Simulation summary

We ran r2SCAN+rVV10 on an NbOI2-type monolayer of NbOI2 (at +2% biaxial strain, in a form with no polar shift, on the polar form's lattice) (remark: not checked against measurements) and found that its relative energy vs. the polar state is 134.66 meV per 8-atom cell.